Calculated properties

Q: What does PET-OMat-S (machine-learned potential) give for the (11-20) surface of V4InC2As (space group P-6m2) (7.6 Å film)?
A: The surface energy is 2.16 J/m2.

Q: What does BEEF-vdW give for Mo₁₂PtAg₂Al (space group P2/m)?
A: The density of states within about 0.4 eV of the Fermi level is 0.793 states/eV per atom.

Task: estimate the r²SCAN+D4 result for the (112̄0) surface plane of GaAlAsSb (space group R3m) (10.4 Å slab).
Answer: calculated smallest direct gap 1.102 eV

Q: What does rev-vdW-DF2 give for substitutional antimony on the phosphorus site (next to 3 Mo and 3 Ta) in TaNbMo₄P₆ (space group P6̄m2) (substitution level 1/18)?
A: The density of states within about 0.4 eV of the Fermi level is 0.457 states/eV per atom.

Task: estimate the LDA+U result for Ga substituting for V in zircon-type ScVO4 (space group I41/amd) (1 in 8).
Answer: net spin moment of the cell 2.002 μB and largest spin moment on one atom 0.275 μB

Q: What does BEEF-vdW give for the (001) surface plane of Sr₅Se₄Te (space group I4/m) (6.3 Å slab)?
A: The electron affinity is 2.43 eV.

Q: What does PBEsol give for a (100) film of RhPt5 (about 10 Å thick, with Pd for the outermost Pt)?
A: The work function is 5.17 eV.

Task: estimate the rVV10 result for a neutral H interstitial in Hf4NbN4 (space group I4/m) (36-atom cell, from the pure elements) (remark: doubtful: it includes the strain energy of another functional's geometry).
Answer: formation energy -0.40 eV